Computed values

DFT (r2SCAN) run on Ni₃Pb₂Ag₂O₆ (P3̄1m, #162) finished: largest on-site spin moment = 1.290 μB
DFT (LDA) run on simple cubic As finished: average band velocity magnitude at EF = 16.86 10⁵ m/s
DFT-PBE run on rhombohedral Al₄C₃ (R3̄m, #166), biaxially strained by +4.5% in the (0001) plane finished: electron band mass = 0.30 m₀
PBE+D3(BJ) run on MgGePBi (R3m, #160) finished: average band velocity magnitude at EF = 7.516 10⁵ m/s
DFT (r2SCAN) run on AlBN₂ (P4̄m2, #115), ε_biax = -3.6% in the (001) plane, all other strains zero (remark: doubtful) finished: directionally averaged hole effective mass (harmonic mean) = 0.737 m₀
DFT (LDA) run on AlGa₂ScIn₂N₆ (Cm, #8), under uniaxial strain of -0.5% in the [001] direction finished: electron band mass = 0.20 m₀
PBEsol+D3(BJ) run on LiNaS₂ (P6̄m2, #187) finished: V/N = 17.9 A^3/atom
DFT-PBE run on NiPtMo₂ (P2/m, #10) finished: frequency of the lowest Γ-point optical mode (negative values denote imaginary frequencies) = 56.89 cm⁻¹
DFT (r2SCAN) run on CeTh₂O₆ (Immm, #71), under uniaxial strain of -1.6% in the [001] direction (remark: doubtful) finished: directionally averaged hole effective mass (harmonic mean) = 1.280 m₀
PET-OMat-S (machine-learned potential) run on GaSc₂N₃ (P3̄m1, #164) finished: V/N = 11.0 A^3/atom
DFT (r2SCAN) run on InBa₂SbO₆ (P4/mmm, #123) finished: enthalpy of formation = -2.34 eV/atom
PET-MAD-S 1.6+D3(BJ) (machine-learned potential) run on Ga₂In₂SSe₃ (P3m1, #156) finished: V/N = 25.9 A^3/atom